formula; symmetry; theory; result; expt.
γ-MoC; -; AM05; "density of electronic states g(E) within roughly 0.2 eV on either side of the Fermi level 0.207 states/eV per atom; average band velocity magnitude at EF 5.815 10⁵ m/s"; -
Al2O3; P3121; PW91; theoretical E_gap 3.7 eV; Al2O3 (phase not stated): band gap 8.8 eV (approximate)